Simulation summary

formula & symmetry & functional & remark & result \\
\hline
AlSb(111)B with a Co$_2$Si(101) overlayer, coincidence cell 2 & - & r2SCAN+rVV10 & this method failed a lab check: work of separation & work of separation 2.95 J/m² \\
Ag$_3$Sn(100)/AlN(0001)B interface, coincidence cell 3 & - & r2SCAN+rVV10 with HSE06 band edges & this method failed a lab check: a barrier's change between two metals on one substrate & electron barrier 2.79 eV; hole barrier 2.86 eV \\
L10 NiCo & - & r2SCAN & - & volume 10.6 Å³/atom \\
YPa2C3 & I4/mmm & r2SCAN & - & bulk modulus 169 GPa \\